Computed values

Compound	Symmetry	System	Method	Remark	Result
BiInKCs	R3m	-	PET-OMAD-S (machine-learned potential)	-	V/N 42.4 Å^3/atom
cotunnite hafnium(IV) oxide	-	(001) in-plane biaxial strain of +3%, no out-of-plane cell relaxation	mTASK	-	hole effective mass (harmonic mean over directions) 0.958 mₑ
HfFeAl5	P4/mmm	-1.2% biaxial strain in the (110) plane	PBEsol	-	V/N 15.6 Å^3/atom
Br5 Cs2 S1 Ta1	I4mm	-	PBEsol	-	V/N 33.3 Å^3/atom
Cd<sub>2</sub>STe	R3m	R3m ordering, 25% unlike pairs	HSE06	-	lattice parameter a 4.398 Å; cell length c 43.26 Å; D<sub>calc</sub> 5.288 g cm⁻³; average distance from each atom to its closest neighbor 2.647 Å
Ga<sub>2</sub>As<sub>2</sub>Se<sub>3</sub>Te<sub>3</sub>	P2/m	-	r2SCAN+SOC	-	DOS near E<sub>F</sub> (about ±0.2 eV) 0.348 states/eV per atom
Pd<sub>7</sub>W	Fm-3m	-	PBEsol	-	V/N 14.6 Å^3/atom
PtSnHfSe<sub>6</sub>	R3	-	PET-OMat-S+D3(BJ) (machine-learned potential)	doubtful: it relaxed to a cell whose proportions differ from the given one's by over 8%	formation enthalpy -0.64 eV atom⁻¹
SbN<sub>9</sub>	R-3	-	rev-vdW-DF2	-	computed smallest direct gap 2.636 eV
Ba5Bi2OSe	P4/mmm	-	PBEsol	-	hole effective mass (harmonic mean over directions) 0.171 mₑ
SnGe<sub>5</sub>SeTe<sub>5</sub>	Cm	-1.5% [001] uniaxial strain	HSE06	-	computed bandgap 0.56 eV
Ni<sub>2</sub>PdCo<sub>3</sub>	P2/m	-	r2SCAN	-	formation enthalpy 0.03 eV atom⁻¹